DFT results

compound  system  theory  remark  quadrupole coupling eQVzz/h of ⁶³Cu [MHz]
wurtzite ZnO  v(O)–Cu(Zn), charge +2, spin 1/2, about Cs symmetry, nucleus: Cu with 3 O at 1.85 to 1.89 Å, part of the defect and with the most spin  r²SCAN on HSE06 geometries  not checked against measurements  17.0